When monoclinic Tl2UPuBr8 (#10) is calculated with r²SCAN+U, the volume per atom is 40 A^3/atom.
When monoclinic K2Li2ZrSe4 (#12) is calculated with r²SCAN, the volume per atom is 24 A^3/atom.
When orthorhombic Ca7Sn3O2 (#65) is calculated with r²SCAN, the volume per atom is 23 A^3/atom.
When trigonal Hg3ZrO2F6 (#164) is calculated with r²SCAN+rVV10, the volume per atom is 18 A^3/atom.
We ran r²SCAN on rhombohedral CmCoH6 (#166) and found that its volume per atom is 8 A^3/atom.
We ran r²SCAN on tetragonal Pd9AuAl2 (#123) and found that its volume per atom is 15 A^3/atom.
We ran r²SCAN on orthorhombic K2CdF4 (#55) and found that its volume per atom is 17 A^3/atom.
When tetragonal Ba2Au4In3Sb (#115) is calculated with r²SCAN, the volume per atom is 27 A^3/atom.
When orthorhombic MgRuGa (#63) is calculated with r²SCAN, the volume per atom is 16 A^3/atom.
When Sc6VTe2 (P-62m) is calculated with r²SCAN, the volume per atom is 23 A^3/atom.
When triclinic CaPb3Zr4O12 (#1) is calculated with r²SCAN, the volume per atom is 14 A^3/atom.
When cubic Lu2CdSe4 (#227) is calculated with r²SCAN+rVV10, the volume per atom is 27 A^3/atom.